We ran r²SCAN on In3AlSb4 (P-43m) and found that its alloy formation enthalpy from the F-43m parent compounds InSb and AlSb is 5.969 meV/atom. We ran MACE-MPA-0 (machine-learned potential) on Al3InSb4 (P-43m) and found that its alloy formation enthalpy from the F-43m parent compounds InSb and AlSb is 7.039 meV/atom. When InAlSb2 (P-4m2) is calculated with MACE-MPA-0 (machine-learned potential), the alloy formation enthalpy from the F-43m parent compounds InSb and AlSb is 4.359 meV/atom.